Computed values

According to HSEsol, InAu2Sb [R-3m] (+2.4% uniaxial strain along [1-100], other dimensions held) has a density of states N(E) averaged over approximately EF ± 0.2 eV of 0.383 states/eV per atom, a mean Fermi velocity ⟨vF⟩ of 12.35 10⁵ m/s, an energy difference ΔE with respect to the unstrained lattice of 4.743 meV/atom and a longitudinal stress in uniaxial tension (+) or compression (−) of 2.825 GPa.